Ge4SSe2Te, sheet by r2SCAN => CBM depth below vacuum 3.33 eV
monoclinic ordered Sb2Se1.5Te1.5 [P2/m, no. 10], sheet, layer count 2 by r2SCAN+rVV10 => CBM depth below vacuum 4.74 eV
cadmium oxide (CdO), (110) film, ~9 Å thick by PBEsol => CBM depth below vacuum 5.25 eV
Rb3Bi [P63/mmc], (0001) surface, 5.8 Å film by PBE => CBM depth below vacuum 2.00 eV
(110) zincblende AlN surface, 6.2 Å thick layer by SCAN => CBM depth below vacuum 3.13 eV; vs expt.: AlN (wurtzite, P63mc): electron affinity 1.9 eV (298 K)
tetragonal hafnium zirconium titanium oxide (HfZrTi2O8) [I-4m2, no. 119], (100) facet, 3.4 Å thick layer by PBE => CBM depth below vacuum 3.75 eV
In4Ga2SeS5, sheet by PBEsol (remark: doubtful) => CBM depth below vacuum 4.49 eV
Al2PAs [R3m], (11-20) surface, 9.9 Å film by HSE06 => CBM depth below vacuum 4.47 eV
orthorhombic lithium gallium sulfide (LiGaS2) [Pmn2_1, no. 31], (100) facet, 9.5 Å thick layer by PBEsol => CBM depth below vacuum 3.72 eV
LaCuOSe [P4/nmm], (100) surface, 4.1 Å film by PBE => CBM depth below vacuum 2.89 eV
(11-20) trigonal ordered HgS0.5Se0.5 surface [P3m1, no. 156], 4.2 Å thick layer by r2SCAN => CBM depth below vacuum 4.05 eV
P2Se3 [P21/c], sheet, 2 layers by PBE+D4 => CBM depth below vacuum 3.68 eV
(11-20) CuPt-ordered In0.5Ga0.5P surface [R3m, no. 160], 4.0 Å thick layer by HSE06@PBE => CBM depth below vacuum 3.39 eV
stishovite (SiO2) [P42/mnm], (001) surface, 4.0 Å film by r2SCAN+D3(BJ)-ATM => CBM depth below vacuum 4.39 eV; vs expt.: SiO2 (amorphous): electron affinity 0.9 eV (300 K, approximate)
monoclinic tin platinum selenide (SnPtSe4) [C2/m, no. 12], sheet, 1-layer by rev-vdW-DF2 => CBM depth below vacuum 4.87 eV
rock-salt LiCl [Fm-3m], (110) surface, 5.4 Å film by PBE+D3 => CBM depth below vacuum 1.38 eV
SrCaF4 [P4/mmm], (101) surface, 12.9 Å film by PBE+D3(BJ) => CBM depth below vacuum 1.16 eV
(11-20) rhombohedral ordered Ge0.25Si0.75 surface [R3m, no. 160], d_slab = 15.5 Å, hydrogen termination by r2SCAN => CBM depth below vacuum 3.62 eV
Sc3In2N5 [C2/m], (100) surface, 9.3 Å film by PBEsol => CBM depth below vacuum 3.56 eV
hexagonal BN [P-6m2, no. 187], sheet, layer count 2 by HSE06@PBE (remark: doubtful) => CBM depth below vacuum 0.96 eV; vs expt.: BN (cubic, F-43m): electron affinity -0.3 eV
wurtzite InN [P63mc], (11-20) surface, 3.6 Å film by r2SCAN => CBM depth below vacuum 4.29 eV; vs expt.: InN (P63mc): electron affinity 5.7 eV
Cd2SSe [R-3m], (11-20) surface, 4.0 Å film by PBE => CBM depth below vacuum 4.30 eV
(111) Ge-I surface, d_slab = 16.6 Å, hydrogen termination by PBEsol => CBM depth below vacuum 4.24 eV
cubic lutetium nitride (LuN) [Fm-3m, no. 225], (001) facet, 14.1 Å thick layer by PBE => CBM depth below vacuum 3.12 eV